Task: estimate the r2SCAN+rVV10 result for the ligand transfer F* + AlCl2(CH3) → Cl* + AlFCl(CH3), which hands Cl to a top Mg atom (originally bonded to 5 F) on MgF$_{2}$ (110) surface (1.58 nm² cell) (remark: not checked against measurements; the ligand ends on another atom).
Answer: reaction energy from the separated reactants to the separated products 0.11 eV

Task: estimate the r2SCAN+rVV10//rev-vdW-DF2 result for the reaction Hf(N(CH3)2)4(NH)* → Hf(HN(CH3)2)(N(CH3)2)3N* on Hf/N-terminated HfN(100) (remark: this method puts whole depositions too far uphill).
Answer: Δ$_{r}$E for separately adsorbed species 0.81 eV

Q: What does r2SCAN+rVV10//rev-vdW-DF2 give for the reaction Mo(CH2CHCHCH2)3* + O* → Mo(CH2CHCHCH2)2(CH2CHCCH2)* + OH* on Mo(110) (remark: this method puts whole depositions too far uphill)?
A: The Δ$_{r}$E for separately adsorbed species is 0.93 eV.

Task: estimate the optB88-vdW//rev-vdW-DF2 result for the reaction Co(cyclo[C(CHCH3)CHCHCHCH])(EtCp)* → Co(EtCp)* + cyclo[C(CHCH3)CHCHCHCH]* on Co/Si-terminated CoSi2(110) (remark: this method puts whole depositions too far uphill).
Answer: Δ$_{r}$E for separately adsorbed species -1.89 eV

Q: What does rev-vdW-DF2 give for the reaction Zr(CH3O)(MeCp)2(CH2)* → Zr(CH3O)(MeCp)2* + CH2* on Si-terminated ZrSi2(021) (axes c < a < b) (remark: this method puts whole depositions too far uphill)?
A: The Δ$_{r}$E for separately adsorbed species is -0.02 eV.

Task: estimate the HSE06-D3(BJ)//r2SCAN+rVV10 with a ωB97M-V cluster correction result for the reaction O-H* + (O)2Zr(NEtMe)2* → (O)3Zr(NEtMe)* + HNEtMe (later ligand exchange; following O-H* + Zr(NEtMe)4 → O-Zr(NEtMe)3* + HNEtMe and then O-H* + O-Zr(NEtMe)3* → (O)2Zr(NEtMe)2* + HNEtMe; the grafted Zr is bonded to two O of the surface) on OH-functionalized amorphous SiO$_{2}$ (4.1 groups/nm²) (1.45 nm² cell) (remark: not checked against measurements; may be largely strain; one patch of a glass that a learned potential made).
Answer: ΔE$_{rxn}$ (to separated products) 0.31 eV, ΔE to the adsorbed products (before desorption) -0.63 eV and volatile by-product desorption energy 0.95 eV

Q: What does RPBE//rev-vdW-DF2 give for the surface reaction Si$_{3}$H$_{8}$_ad → SiH$_{3}$SiHSiH$_{3}$_ad + H_ad on Si-terminated MoSi$_{2}$(112) (tetragonal phase) in the presence of 6.5 coadsorbed Br per nm² (1.24 nm² cell) (remark: not checked against measurements; the surface itself rearranges; the layer rearranges into a higher form than its reference, and a lower one may exist; the layer has a lower arrangement that the search missed)?
A: The Δ$_{r}$E for separately adsorbed species is 0.96 eV.

Task: estimate the r2SCAN+rVV10//rev-vdW-DF2 result for the reaction Pt(CH3)2(Cp)* → Pt(CH3)2* + (Cp)* on Pt(111) (remark: this method puts whole depositions too far uphill; an adsorbate's ring lies on the surface, and has nearly left its metal).
Answer: Δ$_{r}$E for separately adsorbed species -0.44 eV

Task: estimate the rev-vdW-DF2//r2SCAN+rVV10 result for the etch step *ReF4 + *F → ReF5(g) (the Re is an adatom, and takes F from the terrace) on Re(0001) whose terrace holds 3.8 F atoms per nm² (1.05 nm² cell) (remark: not checked against measurements).
Answer: reaction energy with the adsorbed products as the final state 0.85 eV and reaction energy to the adsorbed product in its lowest form found 0.32 eV

Q: What does optB88-vdW//rev-vdW-DF2 give for the reaction Si2Cl6* → SiCl2SiCl3* + Cl* on Si/Ti-terminated C54-TiSi2(131) (axes a < b < c) (remark: not checked against measurements)?
A: The Δ$_{r}$E for separately adsorbed species is -2.60 eV.

Task: estimate the r2SCAN+rVV10 result for the reaction GaCl2* + H* → GaCl* + HCl(g) (elimination from an adsorbed fragment; the group's Cl leaves with the other site's H) at two bonded surface atoms (In-H and N-GaCl2) on otherwise clean InN(10-10) (1.61 nm² cell) (remark: not checked against measurements; the surface rearranged as it relaxed).
Answer: energy of reaction to the separated products 1.43 eV

Q: What does rev-vdW-DF2 on r2SCAN+rVV10 geometries give for the reaction Na-O + NH3 → Na-NH2 + H-O of one molecule with one Na-O bond in amorphous Na2Si2O5 (at one 2.24 Å bond picked as typical, with the attacked Na bonded to 5 O, and the leaving O to 1 Si and 3 Na at angles of 86°, 116° and 120° to the bond) (remark: the same calculation in r2SCAN+rVV10 missed its lab check on reaction energies; a learned potential made the glass; other bonds change too; the search is unsure in glasses with a metal; the attacked bond doesn't fully break; includes a lasting rearrangement of the glass)?
A: The reaction energy relative to the gas-phase molecule and the pristine glass (negative = exothermic) is 1.68 eV.

Task: estimate the rev-vdW-DF2 result for the reaction Rh(hfac)(CO)2* + H* → Rh(CO)2* + Hhfac* on Rh(100) (Hhfac: hexafluoroacetylacetone (enol), hfac: hexafluoroacetylacetonate) (remark: this method puts whole depositions too far uphill).
Answer: Δ$_{r}$E for separately adsorbed species 0.09 eV

Task: estimate the optB88-vdW//rev-vdW-DF2 result for the reaction Al(CH3CH(CH2)CH3)3Cl* → Al(CH3CH(CH2)CH3)3* + Cl* on Al/Ru-terminated RuAl(110) (remark: this method puts whole depositions too far uphill).
Answer: Δ$_{r}$E for separately adsorbed species -0.71 eV

Q: What does rev-vdW-DF2 give for the reaction CH3CH(CH3)NCCH3* → CH3C(CH3)NCCH3* + H* on Al-terminated Ni2Al3(10-11) (remark: not checked against measurements)?
A: The Δ$_{r}$E for separately adsorbed species is 0.39 eV.

Task: estimate the r2SCAN+rVV10 result for the reaction Si-O + CH3OH → Si-OCH3 + H-O of one molecule with one Si-O bond in Si$_{2}$N$_{2}$O in non-crystalline form (at one 1.61 Å bond picked as typical, with the attacked Si bonded to 3 O and 1 N, and the leaving O to 2 Si at an angle of 114° to the bond) (remark: this method missed its lab check on reaction energies; a learned potential made the glass; the attacked bond doesn't fully break).
Answer: reaction energy relative to the gas-phase molecule and the pristine glass (negative = exothermic) 2.12 eV

Q: What does optB88-vdW//rev-vdW-DF2 give for the reaction CH3N(C)CH2C(CH3)O* + O* → CH3N(C)CH2C(CH2)O* + OH* on Ni(111) (remark: not checked against measurements)?
A: The Δ$_{r}$E for separately adsorbed species is -0.08 eV.

Q: What does PBE0-D3(BJ) on r2SCAN+rVV10 geometries give for the reaction Se-Se + HCl → Se-Cl + H-Se of one molecule with one Se-Se bond in GeSe$_{2}$ in non-crystalline form (at one 2.4 Å bond picked for a low transition state, with the attacked Se bonded to 1 Ge and 1 Se, and the leaving Se to 1 Ge and 1 Se at an angle of 94° to the bond) (remark: the same calculation in r2SCAN+rVV10 missed its lab check on reaction energies; a learned potential made the glass)?
A: The reaction energy relative to the gas-phase molecule and the pristine glass (negative = exothermic) is 0.71 eV.

Task: estimate the rev-vdW-DF2 on r2SCAN+rVV10 geometries result for the reaction B-C + HBr → B-Br + H-C of one molecule with one B-C bond in amorphous SiBCN with 8 at.% H (Si$_{28}$B$_{24}$N$_{54}$C$_{8}$H$_{10}$ model) (at one 1.72 Å bond picked for a low transition state, with the attacked B bonded to 1 N and 2 C, and the leaving C to 4 B at angles of 87°, 109° and 119° to the bond) (remark: the same calculation in r2SCAN+rVV10 missed its lab check on reaction energies; the glass is a bond-switching model; this glass's gap and easiest reactions may be those of defects; the molecule splits at another bond first).
Answer: reaction energy relative to the gas-phase molecule and the pristine glass (negative = exothermic) -0.70 eV

Q: What does RPBE//rev-vdW-DF2 give for the reaction ZrHCpCl2* → ZrCpCl2* + H* on Al-terminated D023-ZrAl3(110) (remark: this method puts whole depositions too far uphill)?
A: The Δ$_{r}$E for separately adsorbed species is 0.13 eV.

Task: estimate the r2SCAN on r2SCAN+rVV10 geometries result for the reaction Ta-N + CH3OH → Ta-OCH3 + H-N of one molecule with one Ta-N bond in Ta$_{3}$N$_{5}$ in non-crystalline form (at one 2.09 Å bond picked as typical, with the attacked Ta bonded to 5 N, and the leaving N to 4 Ta at angles of 97°, 99° and 148° to the bond) (remark: the same calculation in r2SCAN+rVV10 missed its lab check on reaction energies; a learned potential made the glass; other bonds change too; the search is unsure in glasses with a metal; the molecule splits at another bond first; the attacked bond doesn't fully break).
Answer: reaction energy relative to the gas-phase molecule and the pristine glass (negative = exothermic) 3.10 eV

Task: estimate the rev-vdW-DF2 result for the loss of one N(CH$_{3}$)$_{2}$ ligand from Al(N(CH$_{3}$)$_{2}$)2Cl* to form Al(N(CH$_{3}$)$_{2}$)Cl* and N(CH$_{3}$)$_{2}$* on aluminum-terminated NiAl(100) (remark: this method puts whole depositions too far uphill).
Answer: Δ$_{r}$E for separately adsorbed species 0.05 eV

Q: What does r2SCAN on r2SCAN+rVV10 geometries give for the reaction Si-C + HCl → Si-Cl + H-C of one molecule with one Si-C bond in amorphous SiOCN with 11 at.% H (Si$_{40}$O$_{40}$N$_{18}$C$_{10}$H$_{14}$ model) (at one 2.02 Å bond picked as typical, with the attacked Si bonded to 2 O and 2 C, and the leaving C to 4 Si at angles of 100°, 110° and 122° to the bond) (remark: the same calculation in r2SCAN+rVV10 missed its lab check on reaction energies; the glass is a bond-switching model; other bonds change too)?
A: The reaction energy relative to the gas-phase molecule and the pristine glass (negative = exothermic) is -0.68 eV.

Task: estimate the RPBE//rev-vdW-DF2 result for dissociation of adsorbed Ir(cyclo[CCHCHCHCH]) into Ir* and cyclo[CCHCHCHCH]* on Ir(100) (remark: this method puts whole depositions too far uphill; an adsorbate's ring lies on the surface, and has nearly left its metal).
Answer: Δ$_{r}$E for separately adsorbed species 0.14 eV

Task: estimate the optB88-vdW//rev-vdW-DF2 result for the dissociation of adsorbed SiH$_{2}$Cl$_{2}$ into adsorbed SiHCl$_{2}$ and H on the I-covered, Si-terminated TaSi$_{2}$(10-12) surface (6.5 I nm⁻²) (1.53 nm² cell) (remark: not checked against measurements; the surface itself rearranges; an adsorbed state may be short-lived; it may split as it lands; the layer rearranges into a higher form than its reference, and a lower one may exist; the search may have missed a lower arrangement of the layer).
Answer: Δ$_{r}$E for separately adsorbed species 0.89 eV

Task: estimate the rev-vdW-DF2//r2SCAN+rVV10 result for the reaction SnH2* → SnH* + H* (decomposition of an adsorbed fragment; the group's H moves to a surface Ge atom that is bonded to its site) bridging neighbouring atoms of two dimers in one row (Ge and Ge) on otherwise bare Si(001) 2×1 surface whose outermost layer is Ge (2.36 nm² cell) (remark: not checked against measurements; the reference surface relaxed to a lower form).
Answer: ΔE$_{rxn}$ (product minus reactant energy) -0.36 eV and reaction energy (to the product, at the best site found) -0.74 eV

Q: What does HSE06-D3(BJ)//r2SCAN+rVV10 give for the reaction N2H4(g) + H* → N2H3* + H2(g) (exchange with a surface group; the molecule's H atom bonds to the surface group's H atom, and the rest of the molecule stays on the surface) at a surface Ga atom on otherwise bare GaN(10-10) (1.32 nm² cell) (remark: not checked against measurements)?
A: The reaction energy from separated reactants to separated products is -0.42 eV, the overall reaction energy at the best site found, separated reactants to separated products is -1.11 eV, the reaction energy from separated reactants to adsorbed products, before desorption is -0.64 eV and the energy of desorption of the gaseous product is 0.22 eV.

Task: estimate the r2SCAN+rVV10//rev-vdW-DF2 result for the elementary step CH$_{3}$NC(CH$_{3}$)(O)O* + * → CH$_{3}$NC(CH$_{3}$)O* + O* on Cu(111) (remark: not checked against measurements).
Answer: Δ$_{r}$E for separately adsorbed species -1.12 eV

Task: estimate the optB88-vdW//rev-vdW-DF2 result for the reaction Al(N(CH3)2)3Cl* → Al(N(CH3)2)2Cl* + N(CH3)2* on Al/Cu-terminated θ-CuAl2(101) (remark: this method puts whole depositions too far uphill; the surface itself rearranges).
Answer: Δ$_{r}$E for separately adsorbed species -0.50 eV

Task: estimate the r2SCAN+rVV10//rev-vdW-DF2 result for SiClI$_{2}$(ads) → SiClI(ads) + I(ads) on Si-terminated Mo$_{5}$Si$_{3}$(110) (remark: not checked against measurements).
Answer: Δ$_{r}$E for separately adsorbed species -1.19 eV

Task: estimate the rev-vdW-DF2//r2SCAN+rVV10 result for the reaction Cu(acac)2 → Cu(acac)* + acac* (dissociative adsorption) on bare Al(111) (1.10 nm² cell) (remark: not checked against measurements).
Answer: E$_{rxn}$ (product vs. separated reactants) -3.46 eV and best-site reaction energy, separated reactants to product (best of the sites found) -3.62 eV

Q: What does RPBE//r2SCAN+rVV10 give for the reaction Mg (adatom) + Ga (top layer) → Mg (top layer) + Ga (adatom) (an adatom's exchange into the top layer) on clean (110)-oriented GaP surface (1.25 nm² cell) (remark: not checked against measurements)?
A: The reaction energy, E(products) − E(reactants) is -0.02 eV.